We ran r²SCAN on a Ga atom (neighbours O at 1.80, 1.81 and 1.90 Å; nearest metal Ga at 2.83 Å; 1.53 Å from the defect) with the most spin in its sphere at an O vacancy (charge +1; the missing O was bonded to 1 In and 2 Ga; nearest metals Ga at 1.5 Å, Ga at 1.7 Å, In at 2.4 Å, In at 3.4 Å and In at 3.7 Å) in InGaZnO4 quenched into the amorphous state at 270 K ps⁻¹ (remark: a learned potential made the glass; this form is never the stable one in HSE06) and found that its s-orbital spin population in the atom's PAW sphere is 0.065 electrons, its l = 1 projected spin population in the atom's PAW augmentation sphere is 0.087 electrons and its atomic d spin population ρd within the PAW radius is 0.008 electrons.